DFT (r2SCAN) run on N2 Sc1 V1 (P6_3/mmc) finished: V NQCC (absolute value) = 1.83 MHz, max. NQR freq. (V) = 0.392 MHz, Vzz at the N nucleus = -0.89 ×10²¹ V/m², electric field gradient asymmetry η at the nitrogen nucleus = 0.00, N NQCC (absolute value) = 0.439 MHz, max. NQR freq. (N) = 0.329 MHz
DFT (r2SCAN) run on Zr3RuCu2 (P4/mmm) finished: Cu NQCC (absolute value) = 5.75 MHz, max. NQR freq. (Cu) = 2.88 MHz
r2SCAN+rVV10 run on Ge1 Mn1 N1 O1 (P4/nmm) finished: Ge NQCC (absolute value) = 48.1 MHz, max. NQR freq. (Ge) = 8.02 MHz, Vzz at the O nucleus = -1.60 ×10²¹ V/m², electric field gradient asymmetry η at the oxygen nucleus = 0.00, O NQCC (absolute value) = 0.993 MHz, max. NQR freq. (O) = 0.298 MHz
DFT (r2SCAN) run on Cu4 Sc1 (I4/m) finished: Cu NQCC (absolute value) = 11.2 MHz, max. NQR freq. (Cu) = 5.72 MHz